First-principles data

Task: estimate the PBEsol result for AgCaLaSe3 (space group P2_1/m).
Answer: energy of formation -1.5 eV/atom

Q: What does HSE06 give for In2RuZr6 (space group P-62m)?
A: The energy of formation is -0.4 eV/atom.

Task: estimate the HSE06 result for B2CY (space group Pbam) (remark: doubtful: it includes the strain energy of another functional's geometry).
Answer: energy of formation -0.6 eV/atom

Q: What does HSE06 give for MnPRh (space group Pnma) (remark: doubtful: it includes the strain energy of another functional's geometry)?
A: The energy of formation is -0.8 eV/atom.

Task: estimate the WC result for TiTa2Ru4Al (space group R-3m) (remark: doubtful: it includes the strain energy of another functional's geometry).
Answer: energy of formation -0.6 eV/atom

Task: estimate the r2SCAN+rVV10 result for BiGeScTe4 (space group R3m) (remark: doubtful: it includes the strain energy of another functional's geometry).
Answer: energy of formation -0.6 eV/atom

Q: What does rMS-RPBEl give for GeNi9Sb2 (space group P4/mmm) (remark: doubtful: it includes the strain energy of another functional's geometry)?
A: The energy of formation is -0.2 eV/atom.

Q: What does HSE06 give for CrRu2 (space group C2/m) (remark: doubtful: it includes the strain energy of another functional's geometry)?
A: The energy of formation is 0.5 eV/atom.

Q: What does MACE-MPA-0+D3(BJ) (machine-learned potential) give for KLaO6Zr2 (space group C2/m)?
A: The energy of formation is -3.2 eV/atom.

Q: What does r2SCAN+SOC give for AuCuPdSn2 (space group P3m1) (remark: doubtful: it includes the strain energy of another functional's geometry)?
A: The energy of formation is -0.2 eV/atom.

Q: What does r²SCAN give for BrK3O (space group P4/mbm)?
A: The energy of formation is -1.5 eV/atom.

Q: What does HSE06 give for La7Sr (space group Immm) (remark: doubtful: it includes the strain energy of another functional's geometry)?
A: The energy of formation is 0.0 eV/atom.

Task: estimate the r²SCAN result for Y2MnAsO8 (space group I-4m2).
Answer: energy of formation -2.6 eV/atom

Q: What does r²SCAN give for Hg3TeSe2 (space group Pm)?
A: The energy of formation is -0.2 eV/atom.

Task: estimate the r²SCAN result for GaIrZn (space group P-62m).
Answer: energy of formation -0.3 eV/atom

Task: estimate the r2SCAN+rVV10 result for In4PAsSb2 (space group Amm2) (remark: doubtful: it includes the strain energy of another functional's geometry).
Answer: energy of formation -0.2 eV/atom

Q: What does MACE-MPA-0 (machine-learned potential) give for ordered Cd0.125Hg0.125Zn0.75Te (space group Cm)?
A: The energy of formation is -0.4 eV/atom.

Q: What does MACE-MPA-0 (machine-learned potential) give for Nb4Ir5Zn (space group P4/mmm)?
A: The energy of formation is -0.5 eV/atom.

Task: estimate the WC result for Zr9Mo4O3 (space group P63/mmc) (remark: doubtful: it includes the strain energy of another functional's geometry).
Answer: energy of formation -1.2 eV/atom

Task: estimate the SevenNet-l3i5 (machine-learned potential) result for Hf3Mn2Pd (space group P4/mmm).
Answer: energy of formation -0.4 eV/atom

Q: What does r²SCAN give for CeGa6Ir2La (space group Amm2)?
A: The energy of formation is -0.7 eV/atom.

Q: What does HSE06 give for HfZrMoIr (space group F-43m) (remark: doubtful: it includes the strain energy of another functional's geometry)?
A: The energy of formation is -0.6 eV/atom.

Task: estimate the PET-OMAD-S (machine-learned potential) result for a sheet of Mo2S3Se3V (space group Cm) (1 layer thick) (remark: doubtful: it includes the strain energy of another functional's geometry).
Answer: energy of formation -0.8 eV/atom

Task: estimate the PET-OMAD-S (machine-learned potential) result for Ba2H3I (space group P-3m1).
Answer: energy of formation -0.9 eV/atom

Task: estimate the PBEsol result for CuSb2Tb (space group P4/nmm).
Answer: energy of formation -0.7 eV/atom

Q: What does PET-OMat-S (machine-learned potential) give for B2Fe2N3Y3 (space group I4/mmm)?
A: The energy of formation is -1.2 eV/atom.

Task: estimate the PET-OMat-S (machine-learned potential) result for Co4Ga3Zn (space group R-3m).
Answer: energy of formation -0.2 eV/atom

Task: estimate the HSE06 result for TaMn5Al4 (space group P4/mmm) (remark: doubtful: it includes the strain energy of another functional's geometry).
Answer: energy of formation 0.1 eV/atom

Task: estimate the rVV10 result for S4Se2Sn2Ta (space group C2/m).
Answer: energy of formation -0.6 eV/atom

Q: What does SevenNet-0 (machine-learned potential) give for ordered Ga0.5Al0.5Cl2 (space group P2_1/c) (remark: doubtful: it includes the strain energy of another functional's geometry)?
A: The energy of formation is -1.4 eV/atom.

Q: What does HSE06 give for AuHf2Pd2 (space group Cmcm) (remark: doubtful: it includes the strain energy of another functional's geometry)?
A: The energy of formation is -0.8 eV/atom.

Q: What does PBEsol give for MoW3Co2Ni8Cu2 (space group I4/mmm)?
A: The energy of formation is 0.2 eV/atom.